DFT results

* ScSbGa2O6 (Pcc2): HSEsol+SOC (remark: doubtful: the cell and its end members may not have kept one structure) mixing energy relative to ScGaO3 and SbGaO3 in the Pcca structure 23.16 meV/atom
* ScSb3Ga4O12 (P2): MACE-MPA-0+D3(BJ) (machine-learned potential) (remark: doubtful: the cell and its end members may not have kept one structure) mixing energy relative to ScGaO3 and SbGaO3 in the Pcca structure 17.68 meV/atom